{"compound": "gaseous WF5(OSiMe3)", "system": "name: pentafluoro(trimethylsiloxo)tungsten", "method": "ωB97M-V//ωB97X-D3(BJ)", "remark": "not checked against measurements", "vertical IE [eV]": 11.25, "adiabatic IP [eV]": 9.98, "vertical electron affinity [eV]": 1.97, "adiabatic electron affinity (EA_a) [eV]": 2.62, "VDE of the anion [eV]": 3.36}
{"compound": "gaseous Ti(SiH3)4", "system": "name: tetrakis(silyl)titanium", "method": "B2GP-PLYP-D3(BJ)//ωB97X-D3(BJ)", "remark": "not checked against measurements; spin-contaminated", "vertical IE [eV]": 9.31}
{"compound": "gaseous Ti(OtBu)2", "system": "name: bis(tert-butoxo)titanium", "method": "r2SCAN-D4//ωB97X-D3(BJ)", "remark": "not checked against measurements", "vertical IE [eV]": 6.32, "adiabatic IP [eV]": 5.96, "vertical electron affinity [eV]": 0.35, "adiabatic electron affinity (EA_a) [eV]": 0.41, "VDE of the anion [eV]": 0.43}
{"compound": "gaseous V(OiPr)2", "system": "name: diisopropoxovanadium", "method": "PBE0-D3(BJ)//ωB97X-D3(BJ)", "remark": "not checked against measurements", "vertical IE [eV]": 7.05, "adiabatic IP [eV]": 6.87, "vertical electron affinity [eV]": 0.13, "adiabatic electron affinity (EA_a) [eV]": 0.18, "VDE of the anion [eV]": 0.18}
{"compound": "gaseous CF4", "system": "name: carbon tetrafluoride", "method": "r2SCAN-D4//ωB97X-D3(BJ)", "remark": "this method's mean absolute error is over its lab check's limit", "vertical IE [eV]": 14.95}
{"compound": "gaseous Pd(acac)", "system": "name: (acetylacetonato)palladium", "method": "r2SCAN-D4//ωB97X-D3(BJ)", "remark": "not checked against measurements", "vertical IE [eV]": 7.53, "adiabatic IP [eV]": 7.23, "vertical electron affinity [eV]": 0.48, "adiabatic electron affinity (EA_a) [eV]": 0.61, "VDE of the anion [eV]": 1.25}
{"compound": "gaseous InH(OMe)", "system": "name: hydrido(methoxo)indium", "method": "r2SCAN-D4//ωB97X-D3(BJ)", "remark": "not checked against measurements", "vertical IE [eV]": 7.94, "adiabatic IP [eV]": 7.09, "vertical electron affinity [eV]": 1.25, "adiabatic electron affinity (EA_a) [eV]": 1.73, "VDE of the anion [eV]": 2.01}
{"compound": "gaseous GaCl3(OMe2)", "system": "name: trichloro(dimethyl ether)gallium", "method": "r2SCAN-D4//ωB97X-D3(BJ)", "remark": "not checked against measurements", "vertical IE [eV]": 10.24, "adiabatic IP [eV]": 9.95, "adiabatic electron affinity EA_ad (anion fragments into a weakly bound complex) [eV]": 1.23, "vertical electron detachment energy of the weakly bound anionic fragment complex [eV]": 3.47}